[r2SCAN meta-GGA] tetragonal CoIn3Ti4 [P4/mmm, no. 123]: EFG tensor eigenvalue Vzz for Co = -1.82 ×10²¹ V/m², η of the EFG at Co = 0.64, absolute value of eQV_zz/h at the cobalt nucleus = 18.5 MHz, highest NQR transition frequency for Co = 3.79 MHz
[r2SCAN+rVV10] monoclinic C7H6CdN4S2 [P2_1/c, no. 14]: mean Bader basin volume V_Bader of Cd = 15.4 Å^3, mean Bader basin volume V_Bader of C = 9.9 Å^3, mean Bader basin volume V_Bader of N = 16.8 Å^3, mean Bader basin volume V_Bader of H = 5.9 Å^3, mean Bader basin volume V_Bader of S = 29.0 Å^3
[r2SCAN+rVV10 shifted to the HSE06 gap] trigonal AlBr6Cs2Na [P-3m1, no. 164]: E_onset (direct absorption, α = 1/μm) = 4.75 eV, calculated onset energy in excess of the band gap Eg = 0.32 eV, E_onset (direct absorption, α = 10/μm) = 5.74 eV, absorption coefficient at 589 nm from direct transitions = 0.00 per μm, theoretical maximum power conversion efficiency of a 0.5 μm thick solar cell from direct absorption = 0.0 %
[r2SCAN meta-GGA] Y2Ni3AuSi4 [P-4m2]: average volume per atom = 15.5 Å^3/atom
[r2SCAN+rVV10] Rb4PrHo3Se8 [R-3m]: CBM effective mass = 0.55 m_0
[r2SCAN+rVV10] InBi2 [I4/mmm]: Drude plasma frequency = 6.83 eV, root-mean-square Fermi velocity = 11.4 ×10⁵ m/s, ρλ = 12.5 ×10⁻¹⁶ Ω m², smallest principal plasma frequency = 3.76 eV, maximum plasma energy ħω_p = 7.93 eV, product of bulk resistivity and mean free path (ρ0λ) along the optimal axis = 9.42 ×10⁻¹⁶ Ω m²
[r2SCAN+rVV10] La4SbS3 [Pmmm]: EFG tensor eigenvalue Vzz for Sb = -2.26 ×10²¹ V/m², η of the EFG at Sb = 0.08, absolute value of eQV_zz/h at the antimony nucleus = 29.7 MHz, highest NQR transition frequency for Sb = 8.89 MHz
[r2SCAN shifted to the HSE06 gap] Ra2GdOsO6 [Fm-3m]: n(0) = 2.24, ε∞ = 5.03, real refractive index (589 nm) = 2.40, E_onset (direct absorption, α = 1/μm) = 2.78 eV, calculated onset energy in excess of the band gap Eg = 0.87 eV, E_onset (direct absorption, α = 10/μm) = 2.82 eV
[r2SCAN meta-GGA] orthorhombic AuCu3Sc4 [Pmmm, no. 47]: real relative permittivity (n² − k²) at 633 nm = -3.1, optical dielectric constant (imaginary part, 633 nm) = 6.8
[r2SCAN meta-GGA] tetragonal GeSnTe2Zr2 [P-4m2, no. 115]: EFG tensor eigenvalue Vzz for Zr = -4.27 ×10²¹ V/m², η of the EFG at Zr = 0.34, absolute value of eQV_zz/h at the zirconium nucleus = 18.2 MHz, highest NQR transition frequency for Zr = 5.33 MHz, EFG tensor eigenvalue Vzz for Sn = -23.9 ×10²¹ V/m², η of the EFG at Sn = 0.00
[r2SCAN+U+rVV10] hexagonal CsI3Mn [P6_3/mmc, no. 194]: absolute value of eQV_zz/h at the manganese nucleus = 0.551 MHz, highest NQR transition frequency for Mn = 0.165 MHz, EFG tensor eigenvalue Vzz for I = -18.2 ×10²¹ V/m², η of the EFG at I = 0.64, absolute value of eQV_zz/h at the iodine nucleus = 303 MHz, highest NQR transition frequency for I = 85.0 MHz
[r2SCAN meta-GGA] triclinic Ge5Li4O12 [P-1, no. 2]: mean Bader basin volume V_Bader of Li = 3.0 Å^3, mean Bader basin volume V_Bader of Ge = 6.8 Å^3, mean Bader basin volume V_Bader of O = 13.5 Å^3
[r2SCAN+rVV10 shifted to the HSE06 gap] monoclinic C9H7N3O [C2/c, no. 15]: nb(589 nm) = 1.54, refractive index n for 589 nm light polarised normal to (001) = 1.95, refractive index na at 589 nm = 2.24
[r2SCAN+U+rVV10] cubic Br6Cs2KMo [Fm-3m, no. 225]: energy separation to the next valence band of the same spin = 0.08 eV
[r2SCAN+rVV10] monoclinic AsBaS4Tl [P2_1/m, no. 11]: energy separation ΔE to the next valence band = 0.00 eV
[r2SCAN meta-GGA] Ru2AlGe [P4/mmm]: number of 4d electrons per ruthenium atom in filled states = 7.6, centroid of the occupied Ru 4d PDOS (EF = 0) = -2.35 eV, number of 3p electrons per aluminum atom in filled states = 2.0, centroid of the occupied Al 3p PDOS (EF = 0) = -3.98 eV, number of 4s electrons per germanium atom in filled states = 1.2, centroid of the occupied Ge 4s PDOS (EF = 0) = -9.97 eV